Computed values

Y6SbTe2Se3 (C2/m) by r2SCAN+rVV10 → mean Bader basin volume (Y) 16.6 Å³, mean Bader basin volume (Sb) 40.4 Å³, mean Bader basin volume (Te) 39.8 Å³, mean Bader basin volume (Se) 32.1 Å³
FrIn5S8 (C2/m) by r2SCAN meta-GGA → mean Bader basin volume (Fr) 39.3 Å³, mean Bader basin volume (In) 15.7 Å³, mean Bader basin volume (S) 28.3 Å³
Ag6RuF12 (R-3) by r2SCAN meta-GGA → mean Bader basin volume (Ag) 18.7 Å³, mean Bader basin volume (Ru) 10.2 Å³, mean Bader basin volume (F) 13.7 Å³
TlUTiTe5 (Pmma) by r2SCAN+rVV10 → mean Bader basin volume (Tl) 33.5 Å³, mean Bader basin volume (U) 21.7 Å³, mean Bader basin volume (Ti) 10.9 Å³, mean Bader basin volume (Te) 37.5 Å³
ScRuSn2 (I4/mmm) by r2SCAN meta-GGA → mean Bader basin volume (Sc) 11.5 Å³, mean Bader basin volume (Ru) 20.2 Å³, mean Bader basin volume (Sn) 25.1 Å³
C16H17ClO (P-1) by r2SCAN+rVV10 → mean Bader basin volume (C) 9.1 Å³, mean Bader basin volume (H) 6.3 Å³, mean Bader basin volume (O) 19.4 Å³, mean Bader basin volume (Cl) 29.9 Å³
MnAmSe3 (Cmcm) by r2SCAN meta-GGA → mean Bader basin volume (Mn) 11.3 Å³, mean Bader basin volume (Am) 20.4 Å³, mean Bader basin volume (Se) 26.7 Å³
Pt9InSn2 (P4/mmm) by r2SCAN meta-GGA → mean Bader basin volume (Pt) 17.2 Å³, mean Bader basin volume (In) 12.8 Å³, mean Bader basin volume (Sn) 13.4 Å³
Mg2AlTi3S8 (R-3m) by r2SCAN meta-GGA → mean Bader basin volume (Mg) 6.3 Å³, mean Bader basin volume (Al) 4.8 Å³, mean Bader basin volume (Ti) 9.9 Å³, mean Bader basin volume (S) 28.6 Å³
La3Zn9Al2 (Immm) by r2SCAN meta-GGA → mean Bader basin volume (La) 22.5 Å³, mean Bader basin volume (Zn) 19.2 Å³, mean Bader basin volume (Al) 16.6 Å³
Ba3Sn8Bi (P3m1) by r2SCAN meta-GGA → mean Bader basin volume (Ba) 29.6 Å³, mean Bader basin volume (Sn) 33.2 Å³, mean Bader basin volume (Bi) 40.5 Å³
C15H9NO6 (P-1) by r2SCAN+rVV10 → mean Bader basin volume (C) 9.5 Å³, mean Bader basin volume (H) 5.0 Å³, mean Bader basin volume (O) 15.7 Å³, mean Bader basin volume (N) 6.8 Å³